At the r2SCAN level, ordered Ta0.5Nb0.5C (space group R3m) shows an energy of formation of -0.61 eV per atom.

At the r2SCAN+rVV10 level, niobium triselenide (space group P2_1/m) shows an energy of formation of -0.80 eV per atom.

At the r2SCAN level, Nb3Mo2Ru (space group P4/mmm) shows an energy of formation of -0.21 eV per atom.

According to r2SCAN, Cu4Zn8In (space group I4/mmm) has an energy of formation of -0.04 eV per atom.

At the r2SCAN+rVV10 level, Cu3(TeO3)2I2 (space group C2/m) shows an energy of formation of -0.79 eV per atom.

At the r2SCAN level, Ca2AgIn7 (space group P-4m2) shows an energy of formation of -0.31 eV per atom.

According to r2SCAN, ordered PtCd0.5Zn0.5 (space group P4/mmm) has an energy of formation of -0.53 eV per atom.

According to r2SCAN, La2NiRh4Ge3 (space group P-4m2) has an energy of formation of -0.82 eV per atom.

According to r2SCAN, Ca12Cu6Al (space group Im-3) has an energy of formation of -0.06 eV per atom.

According to r2SCAN+rVV10, VOCl3 (space group Pnma) has an energy of formation of -1.69 eV per atom.

According to r2SCAN, Na2PdSeS (space group Cmc21) has an energy of formation of -0.97 eV per atom.

At the r2SCAN level, Cu2ZrSe2S (space group C2/m) shows an energy of formation of -0.94 eV per atom.